[r2SCAN+rVV10] CsNaGa2Sb8 (Pmn2_1): ρ_calc = 5.32 g/cm³, signed distance to the hull of all other phases (positive above) = 18 meV atom⁻¹, cohesive energy per atom = 2.79 eV per atom
[r²SCAN] L12 HfAl3: ρ_calc = 6.43 g/cm³, cohesive energy per atom = 4.69 eV per atom, density of states at the Fermi level = 0.41 per eV per atom [measured: HfAl3 (I4/mmm): density 6.31 g/cm³ (X-ray)]
[r²SCAN] TaB2 (I4_1/amd): ρ_calc = 12.32 g/cm³, signed distance to the hull of all other phases (positive above) = 75 meV atom⁻¹, cohesive energy per atom = 7.45 eV per atom, density of states at the Fermi level = 0.30 per eV per atom [measured: TaB2 (AlB2 type, P6/mmm): density 12.6 g/cm³ (X-ray density); TaB2 (hexagonal, P6/mmm): cohesive energy 7.37 eV per atom (atomization energy from thermochemical data at 298 K)]
[r²SCAN] Zr2B2C (P6_3/mmc): ρ_calc = 6.28 g/cm³, signed distance to the hull of all other phases (positive above) = 42 meV atom⁻¹, cohesive energy per atom = 7.27 eV per atom, density of states at the Fermi level = 0.10 per eV per atom
[optB88-vdW] GaSbSeS2 (Cmc2_1): ρ_calc = 4.26 g/cm³, signed distance to the hull of all other phases (positive above) = 50 meV atom⁻¹
[r²SCAN] MnTe2 (P-3m1): ρ_calc = 6.29 g/cm³, signed distance to the hull of all other phases (positive above) = 2 meV atom⁻¹, cohesive energy per atom = 2.99 eV per atom, density of states at the Fermi level = 0.41 per eV per atom [measured: MnTe2 (Pa-3): density 6.15 g/cm³ (from lattice constant)]
[r²SCAN] TiMo2C2 (Cmcm): ρ_calc = 7.80 g/cm³, signed distance to the hull of all other phases (positive above) = 177 meV atom⁻¹, cohesive energy per atom = 6.57 eV per atom, density of states at the Fermi level = 0.43 per eV per atom
[r²SCAN] Ba3CoN3 (P6_3/m): ρ_calc = 5.33 g/cm³, signed distance to the hull of all other phases (positive above) = -17 meV atom⁻¹, cohesive energy per atom = 4.21 eV per atom